Calculated properties

Crystal, Symmetry, System, Functional, Remark, Result
clean β-Si3N4(10-10) surface, -, "reacted SiMe3Cl (split into C3H9Si (on N) and Cl (on Si)), coverage 0.76 per nm²", r²SCAN on r²SCAN+rVV10 geometries, other products may be lower, change in the vacuum energy level from the adsorbate-free to the adsorbate-covered surface -0.32 eV
MgCp2 adsorbed on amorphous Al2O3 with 7.2 F per nm², -, "coverage 0.90 per nm², intact", ωB97M-V//r²SCAN+rVV10, "not checked against measurements; partly dissociated, with a bond stretched by over 18%; one small patch, and a learned potential made the glass; the surface is metastable, as it has a lower form; a bond of the surface opens", E_ad (negative values indicate attraction to the surface) -1.83 eV
layered hexagonal (held flat) GaN with Ca on 8.33% of the cation sites and Sn on 8.33% of the cation sites, -, "stress-free, one quasi-random Ga40Ca4Sn4N48 cell", HSE06 on r²SCAN+rVV10 geometries, this method missed its lab check, theoretical band gap (counting any defect levels) 2.05 eV
reaction [Zr(OH)4(H2O)2] + C4H4O4 ⇌ [Zr(C4H2O4)(OH)2(H2O)2] + 2 H2O in aqueous solution, -, "ligand, in any protonation state: maleate", DLPNO-CCSD(T)/CBS//B3LYP-D4 plus ωB97M-V/SMD solvation with no outer waters, "not checked against measurements, and ωB97M-V/SMD's mean absolute error on binding constants is 9.3 log units", log_10 K (25 °C) 9.6
beta-gallium oxide, "C2/m, no. 12", "Br dopant on an O site (Br_O), charge +2, spin 1/2, on the O site with 3 Ga at a mean 1.91 Å, about C1 symmetry, nucleus: O with 3 Ga at 1.85 to 1.92 Å, 2.82 Å from the atom with the most spin", DD-PBE0 on HSE06 geometries, this charge is never the stable one, isotropic part of the ¹⁷O hyperfine tensor -6.56 MHz; anisotropic ¹⁷O hyperfine coupling constant b (A∥ = a + 2b) -4.99 MHz; C_Q(¹⁷O) 6.88 MHz; atomic spin population (Voronoi partitioning) 0.026 electrons
amorphous Ga-Zn oxide (Ga:Zn = 5:1), -, "O atom (neighbours Ga at 1.86 Å (which has 4 O), Ga at 1.89 Å (4 O), Ga at 1.98 Å (4 O); 1.81 Å from the defect) at an O vacancy (charge +2; the missing O was bonded to 3 Ga; nearest metals Ga at 1.8 Å, Ga at 2.4 Å, Ga at 2.6 Å, Ga at 2.9 Å and Ga at 3.3 Å)", r²SCAN, "not checked against measurements; a learned potential made the glass; includes a lasting rearrangement of the glass; without the cell's charged background, about 0.2 eV higher per unit of positive charge; with the core hole its sign may differ", "ΔE_B(O 1s, initial state) with respect to the pristine-film O average 0.70 eV; initial-state oxygen 1s core-electron binding energy minus that of the same atom without the defect 0.79 eV"
InGaZnO4, P2/m, "W on In's site next to interstitial F, Ga and Zn ordered in rows, charge +1, spin 1/2, on the In site with 6 O at a mean 2.19 Å, about Cs symmetry, nucleus: In with 6 O at 2.12 to 2.32 Å, 3.32 Å from the atom with the most spin, mean of 2 alike", DD-PBE0 on HSE06 geometries, sensitive to the k-mesh, atomic spin population (Voronoi partitioning) 0.001 electrons
3C-SiC, F-43m, "O on C's site next to a vacancy of Si, in its lowest form at each charge", HSE, the spin is unsure; not checked against measurements, "defect level E(0/-1) − E_v, hydrostatic strain with ΔV/V₀ = -1.5% 2.190 eV; defect level E(0/-1) − E_v, hydrostatic strain with ΔV/V₀ = +1.5% 2.166 eV; ε(0/-1) − E_VBM for the lowest-energy orientation under [110] uniaxial stress at -1% strain 2.105 eV"
pristine NiAl(110), -, "ordered monolayer of the alkyne C6H10 (R-C≡CH → RCC* + ½ H2, R = butyl), 3.46 molecules per nm², 2 per cell", r²SCAN+rVV10 on rev-vdW-DF2 geometries, this kind of calculation missed its lab check; such changes were mostly too negative, ΔWF upon coating -1.53 eV
a-GaZnO (Ga:Zn = 1:5), -, "O atom (bonded to 2 Ga and 1 Zn; 2.76 Å from the defect) at interstitial H (charge -1; as a hydroxyl; nearest metals Ga at 2.3 Å, Zn at 2.6 Å, Zn at 2.7 Å, Ga at 2.7 Å and Ga at 3.4 Å)", LAK on r²SCAN geometries, "such values missed their lab check; a learned potential made the glass; metals trap two of the electrons, and in HSE06 such forms are almost never as stable as charge +1", NQCC C_Q for ¹⁷O 5.25 MHz
cubic CoSi2 (cobalt disilicide), "Fm-3m, no. 225", "Ir dissolved, rich limits set by the pure elements or spontaneous vacancies, ignoring other compounds", optB86b-vdW on r²SCAN geometries, the same calculation in r2SCAN missed its lab check; this route is in doubt, "equilibrium E_a for Co-vacancy-assisted diffusion from the ground-state site, Co-rich 5.09 eV; equilibrium E_a for Si-vacancy-assisted diffusion from the ground-state site, Co-rich 3.75 eV; equilibrium E_a for Co-vacancy-assisted diffusion from the ground-state site, Si-rich 3.04 eV; equilibrium E_a for Si-vacancy-assisted diffusion from the ground-state site, Si-rich 5.73 eV"
the aqueous cleavage of the Si-O bond of Si(OSiH3)F2-OSiH3 (a cluster model of SiO2) by OH⁻, -, "4 further explicit waters, etchant at 1 mol/L, associative path", LC-ωPBE-D3(BJ)/SMD//B3LYP-D4, this method missed its lab check, largest free energy barrier at 25 °C measured from the reactants or any preceding minimum 67.2 kJ/mol; log10 of the per-bond transition state theory rate in s⁻¹ at 25 °C in 1 M etchant 1.0
Al3Ti, I4/mmm, "randomly placed interstitial N atoms, D022 structure, 6.2 per 100 lattice sites", LDA on PBEsol geometries, -, density of states at the Fermi level 0.37 states/(eV atom)
amorphous In-Ga-Zn oxide (In:Ga:Zn = 1:4:1), -, "O atom (bonded to 3 Ga at 1.88 to 2.00 Å), defect-free, quenched sample 4", r²SCAN, "such values missed their lab check; a learned potential made the glass; the sign means little, as η is near 1", NQCC C_Q for ¹⁷O 3.17 MHz; asymmetry parameter of the nuclear quadrupole interaction 1
a-La2O3, -, "reaction La-O + H2 → La-H + H-O of one molecule with one La-O bond, at one 2.44 Å bond picked for a low transition state, with the attacked La bonded to 6 O, and the leaving O to 4 La at angles of 90°, 119° and 137° to the bond, before the molecule comes", r²SCAN+rVV10, a learned potential made the glass, Bader charge on the attacked La atom 2.08 e; partial charge (Bader) on the leaving O -1.41 e
the reaction Ni(iPr-dad)* → Ni(CH3CH(CH3)NCHCHNC(CH3)CH3)* + H* on Al-terminated Ni2Al3(10-11), -, "iPr-dad: 1,4-diisopropyl-1,4-diazabutadiene", optB88-vdW//rev-vdW-DF2, this method puts whole depositions too far uphill, ΔE_rxn (species adsorbed separately) 0.15 eV
SiH3SiH2 adsorbed on Ru/Si-terminated CsCl-type RuSi(110) precovered with 3.1 PF3 per nm², -, 0.97 nm² cell, optB88-vdW//rev-vdW-DF2, the same calculation in rev-vdW-DF2 missed its lab check on clean surfaces; an adsorbate has partly split; a bond is so stretched that an adsorbate may be little more than its pieces; an adsorbed state may be short-lived, adsorption energy relative to that on the clean surface (positive = destabilized) 0.34 eV
wurtzite ZnO, P63mc, "S on O's site next to a vacancy of O, net spin 0 μB at charge +2 and 1 μB at charge +1, in a metastable form at charge +1", r²SCAN + one-dimensional multiphonon theory with HSE06 coupling, "one charge is never the lowest (negative U); from an extrapolated curve; near or past the s-wave limit, so it only shows fast capture; such values missed their lab check badly, and real capture can be far faster", "electron-capture cross section of the +2 charge state at 300 K, direct multiphonon process 8.8e-14 cm²"
surface step HCOOH* → HCO* + OH* on Rh (111) precovered by 1.9 (EtCp) per nm², -, 1.57 nm² cell, harmonic transition-state theory on RPBE//rev-vdW-DF2, -, "lg(k_rev/s⁻¹) at 300 °C, site-normalised, unit coverages 11.4"
α-quartz SiO2(10-10) with 7.6 vicinal OH/nm², -, "Al atom (in C2H6Al; bonded to 2 C, and to 2 O of the surface) of the adsorbed product of the step O-H* + AlMe3 → O-AlMe2* + CH4, coverage 0.76 per nm²", r²SCAN+rVV10, the product may have lower forms, length of the Al–C bond 1.95 Å; minimum Al–O bond distance to the substrate 1.80 Å; maximum Al–O bond distance to the substrate 1.98 Å; height above the topmost non-hydrogen atom of the adsorbate-free surface 1.0 Å
AlSb, F-43m, "Ba on Al's site, with the pure elements as reservoirs", HSE, not converged with the cell's size; not checked against measurements, formation energy at the VBM for charge state +1 0.90 eV
the reaction CH3OH* → CH2OH* + H* on Ru(10-15) precovered with 1.8 acac per nm², -, "1.69 nm² cell, acac: acetylacetonate", harmonic transition-state theory on optB88-vdW//rev-vdW-DF2, the same calculation in rev-vdW-DF2 missed its lab check on clean surfaces' barriers; any barrier to entering the layer is left out, "log₁₀ of the reaction probability per gas-surface collision at 300 °C, without blocking by the layer -0.1"
monoclinic HfO2, P21/c, "S on O's site next to interstitial H, charge 0, spin 1/2, on the O site with 3 Hf at a mean 2.08 Å, about C1 symmetry, nucleus: Hf with 6 O at 2.05 to 2.26 Å, 1 H at 2.36 Å and 1 S at 2.57 Å, 2.36 Å from the atom with the most spin", HSE, this charge is never the stable one; the isotropic part lacks core polarization, principal component of A(¹⁷⁷Hf) with the smallest absolute value -7.56 MHz; ¹⁷⁷Hf principal hyperfine coupling constant (middle by magnitude) -8.40 MHz; largest-magnitude principal value of the ¹⁷⁷Hf hyperfine tensor -9.94 MHz
In interstitial in a-Ti38B25N37, -, "relaxed from the largest voids, mean over sites", PBEsol on r²SCAN geometries, the same calculation in r2SCAN missed its lab check; a learned potential made the glass; single hops understate the barrier to diffusion, "min E_m (single hop) 1.91 eV; solution energy at the saddle point of the lowest-barrier hop, relative to bulk In 3.52 eV"